DFT results

ordered Cd₀.₂Hg₀.₄Zn₀.₄Se in I4̄m2, No. 119, +2% equibiaxial strain in (001) by DFT (PBEsol) (remark: without LO-TO splitting) → ω_max(Γ) 204 1/cm
Ta6C5 in C2/m by DFT (PBEsol) (remark: without LO-TO splitting) → ω_max(Γ) 732 1/cm
Ga₆P₅As in P4̄m2, No. 115 by SCAN+rVV10 → ΔHf -0.43 eV per atom
magnesium aluminum silicide (Mg₂AlSi) in Amm2, No. 38 by PET-OMat-S (machine-learned potential) → ΔHf -0.01 eV per atom
KAgCdSeS in P1̄, No. 2 by hybrid DFT (HSE06) → calculated direct gap Eg,dir 3.112 eV
tantalum titanium antimonide (TaTiSb) in P4/nmm, No. 129 by DFT (PBEsol) → ΔHf -0.12 eV per atom
AsTe₂ in C2/m, No. 12, same cell size and shape as SbTe₂ by r2SCAN+D3(BJ) → avg. NN distance rNN 2.680 Å, average As-site bond length (5 nearest neighbors) 2.925 Å
intermetallic IrAg₇ in Fm3̄m, No. 225 by PET-OMat-S (machine-learned potential) → ΔHf 0.15 eV per atom
hexagonal zirconium monoxide, [0001], [11̄00] shear strain component = +5.4% by DFT (PBEsol) → lowest Γ-point phonon frequency excluding acoustic modes (imaginary reported as negative) 186.4 1/cm
ZnTiO3 in Cmc21 by rigid-ion Morse (force field) (remark: doubtful: it relaxed to a cell whose proportions differ from the given one's by over 8%) → bulk elastic modulus 180 GPa
lithium gold molybdenum oxide (LiAuMoO₄) in I4̄, No. 82 by DFT (r2SCAN) → volume 15.5 Å³ per atom
N in P42/mnm by HSE06+D3 (remark: doubtful: two programs disagree under rVV10) → volume 21.0 Å³ per atom
ordered Ge₂.₅Si₁.₅C in R3m, No. 160 by PET-MAD-S 1.6 (machine-learned potential) → ΔHf 0.44 eV per atom
intermetallic Nb₅Mo in Cmmm, No. 65, -3.6% [010] uniaxial strain, lateral dimensions fixed by DFT (PBEsol) (remark: without LO-TO splitting) → ω_max(Γ) 257 1/cm
lithium copper titanium telluride (LiCu₃TiTe₄) in P4̄3m, No. 215, +1.5% equibiaxial strain in (111) by hybrid DFT (HSE06) → calculated direct gap Eg,dir 2.094 eV, ΔE vs. the undeformed cell 2.047 meV/atom, avg. in-plane stress (+ = tension) 0.854 GPa
Pt2Mo-type MoNi₂ in Immm, No. 71, -3% equibiaxial strain in (001) by DFT (r2SCAN) → lattice constant a 2.518 Å, b-axis lattice constant 3.526 Å, c lattice constant 7.848 Å, calculated density 10.17 g cm⁻³, avg. NN distance rNN 2.501 Å, minimum first-shell distance around Mo 2.518 Å